Simulation summary

Q: What does r2SCAN meta-GGA give for Hf on In's site next to Hf on In's site in InGaZnO4 (P2/m) (Ga and Zn ordered in rows, charge +2, on the In site with 6 O at 2.17 to 2.23 Å)?
A: The average Bader charge of 2 O atoms 3.6 Å from the defect center is -1.30 e, the average Bader charge of 2 O atoms 5.3 Å from the defect center is -1.29 e, the average Bader charge of 2 O atoms 5.6 Å from the defect center is -1.30 e, the average Bader charge of 2 Ga atoms 6.0 Å from the defect center is 1.89 e and the average Bader charge of 2 O atoms 6.2 Å from the defect center is -1.29 e.

Task: estimate the rev-vdW-DF2 result for adsorbed SiHCl₂ on tetragonal MoSi₂(112) (Si termination, 19.4 Mo/nm² preadsorbed) (1.24 nm² cell) (remark: a pose with a barely broken bond is lower; an adsorbed state may be short-lived).
Answer: shortest adsorbate-to-substrate Cl–Mo bond distance 2.54 angstrom, shortest adsorbate-to-substrate Si–Mo bond distance 2.42 angstrom, shortest adsorbate-to-substrate H–Mo bond distance 1.95 angstrom, longest chlorine-silicon bond length in the adsorbate 2.29 angstrom and d(Si–H) in the adsorbate 1.62 angstrom

Task: estimate the r2SCAN meta-GGA result for oxygen vacancy in amorphous In–Ga–Zn–O (In:Ga:Zn = 1:2:1) (mean over O sites bonded to 2 Ga + 1 Zn) (remark: a learned potential made the glass; not checked against measurements).
Answer: ΔE relative to the O-site average, q = +2 0.21 eV

Q: What does transition-state theory on RPBE with r2SCAN+rVV10's prefactor give for a lone copper adatom on a pseudomorphic Au monolayer film on W(110) (remark: not checked against measurements; the added element's arrangement is assumed; the prefactor is assumed, and may be tenfold off)?
A: The per-path rate constant for adatom exchange with a surface atom at 25 °C is 390000 s⁻¹, the per-path rate constant for adatom exchange with a surface atom at 100 °C is 8.7e+06 s⁻¹, the per-path rate constant for adatom exchange with a surface atom at 250 °C is 3.1e+08 s⁻¹ and the per-path rate constant for adatom exchange with a surface atom at 400 °C is 2.2e+09 s⁻¹.

Task: estimate the ωB97M-V/SMD//B3LYP-D4 result for the third transition state in the aqueous cleavage of the Ga-O bond of Ga(OH)2(H2O)-OGa(OH)2(H2O) (a cluster model of Ga2O3) by HO2⁻ (keeping its O-O bond) (3 further explicit waters, etchant at 1 mol/L, a path on which the metal first binds the new group; at this point: 2 H transfers).
Answer: WBI(Ga–O_leaving) 0.63, IAO charge on the central Ga atom 1.32 e and IAO charge q(O) of the leaving atom -0.96 e

Q: What does scalar-relativistic r2SCAN give for a single gas-phase pair of neutral Ti atoms (lowest electronic state found)?
A: The highest occupied one-electron energy level at an internuclear separation of 1.8 Å is -3.34 eV.

Task: estimate the ωB97M-V//ωB97X-D3(BJ) result for the gas-phase ion-pair formation e⁻ + TiPhCl3 → TiPhCl2⁺ (rearranged) + Cl⁻ + e⁻ (remark: not checked against measurements).
Answer: reaction threshold energy from thermochemistry at 0 K 8.09 eV

Q: What does r2SCAN meta-GGA give for a Zn atom (bonded to 4 O; 3.98 Å from the defect) at interstitial H (charge -1; as H on metal; nearest metals Zn at 1.6 Å, Zn at 1.8 Å, Zn at 1.8 Å, Zn at 2.5 Å and Zn at 3.3 Å) in amorphous oxide of In and Zn in the atomic ratio 1:3 (remark: not checked against measurements; a learned potential made the glass; usually not the lowest form at this charge; without the cell's charged background, about 0.2 eV higher per unit of positive charge; with the core hole its sign may differ)?
A: The initial-state Zn 1s binding energy relative to the average for zinc in the defect-free film is 0.13 eV and the ΔEB(Zn 1s, initial state) with respect to the same site in the defect-free cell is 0.03 eV.

Task: estimate the HSE06 + Boltzmann transport with a constant relaxation time result for Mg2Ir5ZnB2 (P4/mbm) (r2SCAN structure) (remark: the same calculation in r2SCAN missed its lab check on Hall coefficients for a constant mean free path; a component's sign depends on the scattering that is assumed; so anisotropic that a polycrystal's value can lie far from the mean).
Answer: low-field ordinary Hall constant at 295 K for a field applied along the a direction (positive if hole-like) 1.47 ×10⁻¹⁰ m³/C, normal Hall coefficient at 295 K in a weak magnetic field parallel to c (negative for n-type conduction) 1.39 ×10⁻¹⁰ m³/C and orientation-averaged normal Hall coefficient at 295 K (low field, negative for n-type conduction) 1.45 ×10⁻¹⁰ m³/C

Task: estimate the ωB97X-D3(BJ) result for gaseous C4F10 (name: decafluorobutane).
Answer: charge on each fluorine atom by Hirshfeld partitioning -0.07 e, least positive carbon partial atomic charge (Hirshfeld) 0.13 e and highest q_Hirshfeld among the C atoms 0.22 e

Task: estimate the r2SCAN+rVV10 result for initially unpassivated molybdenum (110) surface with chlorine adsorbed to an areal density of 14.3 atoms/nm² (0.84 nm² cell) (remark: a rebuilt layer, which a real surface needn't reach).
Answer: number of back bonds broken in the simulation cell 6

Q: What does HSEsol give for an interstitial H atom adjacent to an interstitial F atom in bixbyite In₂O₃ (in its lowest form at each charge) (remark: not checked against measurements)?
A: The V_rel (q = +1, EF = VBM) is 10.1 Å^3 and the relaxation volume (charge state +1, electron reservoir at the CBM) is 15.6 Å^3.